DFT results

monoclinic HfO2 (space group P21/c), F on O's site next to interstitial H, charge -1, spin 1/2, on the O site with 3 Hf at a mean 2.08 Å, about C1 symmetry, nucleus: Hf with 7 O at 2.05 to 2.22 Å, 4.08 Å from the atom with the most spin; PBEsol on HSE06 geometries (remark: this charge is never the stable one); ∫(ρ↑ − ρ↓) dV over the atom's Voronoi cell: 0.028 electrons
4H-silicon carbide, titanium–vacancy defect pair (Ti_Si–V_Si), 4H polytype, charge -2, spin 1, on the hexagonal site of Si and the quasi-cubic site of Si, about Cs symmetry, nucleus: Si with 4 C at 1.84 to 1.90 Å, 3.7 Å from the atom with the most spin, mean of 2 alike; DD-PBE0 on HSE06 geometries; ∫(ρ↑ − ρ↓) dV over the atom's Voronoi cell: 0.009 electrons